According to DFT (r2SCAN), trigonal VLiTeO₆ in P-31c, no. 163 has a convex hull distance ΔE_hull of 66 meV atom⁻¹, a crystal binding energy relative to isolated atoms of 4.60 eV atom⁻¹, a crystal density of 4.56 g/cc and a formation enthalpy with spin-orbit coupling of -1.750 eV atom⁻¹. At the r2SCAN+rVV10 level, cubic Cs₂GeCl₆ in Fm-3m, no. 225 shows a mean atoms-in-molecules (AIM) charge on Cs of 0.87 e, a mean atoms-in-molecules (AIM) charge on Ge of 1.93 e and a mean atoms-in-molecules (AIM) charge on Cl of -0.61 e.